Simulation summary

According to r2SCAN with HSE06's shift, amorphous Ge0.42Se0.35Ga0.23 (remark: a learned potential made the glass) has a refractive index at 1550 nm of 3.988.
According to r2SCAN with HSE06's shift, amorphous Si19In17Se64 (remark: a learned potential made the glass) has a refractive index at 1550 nm of 2.364.